formula  case  theory  result
clean InAs(001)-β2(2×4)  reaction GaCl3(g) → GaCl2* + Cl* (dissociative adsorption; GaCl2 goes to the As atom and Cl to the In atom) at a threefold atom at the trench's edge and the dimer atom that it bears (bare In and bare As), 2.96 nm² cell  r2SCAN+rVV10  length of the newly formed Ga-As bond in the product 2.50 Å; length of the newly formed Cl-In bond in the product 2.39 Å
bare GaAs(110) surface  reaction Ga(C2H5)3(g) → Ga(C2H5)2* + C2H5* (dissociative adsorption; Ga(C2H5)2 goes to the As atom and C2H5 to the Ga atom) at two top atoms that face each other across a trough (bare Ga and bare As), 1.35 nm² supercell  r2SCAN+rVV10  length of the newly formed Ga-As bond in the product 2.49 Å; length of the newly formed C-Ga bond in the product 2.04 Å